DFT-r2SCAN predicts that Nb on Hf's site next to interstitial H in monoclinic HfO2 (space group P21/c) (charge +1, C1 symmetry) has a H–O bond length at the defect of 0.980 Å, a H...O separation between the hydrogen of the defect and the closest acceptor it points towards of 1.924 Å and a net spin magnetic moment of 1 μ_B.
PBEsol at r2SCAN's lattice predicts that interstitial H in beta-Ga2O3 (space group C2/m) (charge +1, Cs symmetry) has a H–O bond length at the defect of 1.150 Å and a H...O separation between the hydrogen of the defect and the closest acceptor it points towards of 1.284 Å.
PBEsol at r2SCAN's lattice predicts that a hydrogen–germanium defect pair (H_i–Ge_Si) in quartz (silica) (space group P3_221) (charge +1, C1 symmetry) has a bond length r(H–O) at the defect centre (72-site cell, one-point Brillouin-zone sampling) of 1.008 Å and a hydrogen–oxygen contact distance to the closest acceptor in front of the defect's H (supercell of 72 sites, single-k-point sampling) of 2.016 Å.
RPBE at r2SCAN's lattice predicts that a hydrogen–vacancy defect pair (H_i–V_Mg) in magnesium oxide (charge -1, C4v symmetry) has a H–O bond length at the defect of 0.989 Å and a H...O separation between the hydrogen of the defect and the closest acceptor it points towards of 2.419 Å.
HSE06 at r2SCAN's lattice gives a hydrogen–vacancy defect pair (H_i–V_Zr) in monoclinic zirconia (charge -3, C1 symmetry) (remark: the structure may be metastable in r2SCAN) a H–O bond length at the defect of 0.977 Å and a H...O separation between the hydrogen of the defect and the closest acceptor it points towards of 1.884 Å.
DFT-r2SCAN gives a hydrogen–vacancy defect pair (H_i–V_Si) in sinoite (disilicon dinitride oxide) (charge -3, C1 symmetry) a H–O bond length at the defect of 0.996 Å, a H...N separation between the hydrogen of the defect and the closest acceptor it points towards of 1.921 Å and a net spin magnetic moment of 0 μ_B.
HSE06 at r2SCAN's lattice gives interstitial hydrogen in rhombohedral lanthanum aluminate (space group R-3c) (charge +1, C1 symmetry) a H–O bond length at the defect of 0.975 Å and a H...O separation between the hydrogen of the defect and the closest acceptor it points towards of 1.74 Å.
DFT-r2SCAN predicts that a hydrogen–vacancy defect pair (H_i–V_Hf) in monoclinic HZO (space group Pc) (polar orthorhombic phase, Hf and Zr in alternate (001) planes, charge -3, C1 symmetry) has a H–O bond length at the defect of 0.967 Å, a H...O separation between the hydrogen of the defect and the closest acceptor it points towards of 2.36 Å and a net spin magnetic moment of 0 μ_B.
DFT-r2SCAN predicts that interstitial hydrogen in rutile tin dioxide (charge +1, Cs symmetry) has a H–O bond length at the defect of 0.987 Å, a H...O separation between the hydrogen of the defect and the closest acceptor it points towards of 2.055 Å and a net spin magnetic moment of 0 μ_B.
HSE06 at r2SCAN's lattice predicts that interstitial hydrogen in bixbyite indium oxide (charge +1, C1 symmetry) has a H–O bond length at the defect of 0.983 Å and a H...O separation between the hydrogen of the defect and the closest acceptor it points towards of 1.772 Å.
DFT-r2SCAN gives Ca on Al's site next to interstitial H in alpha-Al2O3 (space group R-3c) (charge 0, C1 symmetry) a H–O bond length at the defect of 0.982 Å, a H...O separation between the hydrogen of the defect and the closest acceptor it points towards of 1.822 Å and a net spin magnetic moment of 0 μ_B.
RPBE at r2SCAN's lattice gives a vacancy of Si next to interstitial H in HfSiO4 (space group I41/amd) (charge -3, C1 but nearly Cs symmetry) a H–O bond length at the defect of 0.996 Å and a H...O separation between the hydrogen of the defect and the closest acceptor it points towards of 1.794 Å.
DFT-r2SCAN gives a hydrogen–vacancy defect pair (H_i–V_Zn) in monoclinic IGZO (space group P2/m) (Ga and Zn ordered in rows, charge -1, Cs symmetry) a H–O bond length at the defect of 0.980 Å, a H...O separation between the hydrogen of the defect and the closest acceptor it points towards of 2.311 Å and a net spin magnetic moment of 0 μ_B.
HSE06 at r2SCAN's lattice predicts that a hydrogen–copper defect pair (H_i–Cu_Zn) in zinc oxide (charge 0, Cs symmetry) has a H–O bond length at the defect of 0.975 Å and a H...O separation between the hydrogen of the defect and the closest acceptor it points towards of 2.482 Å.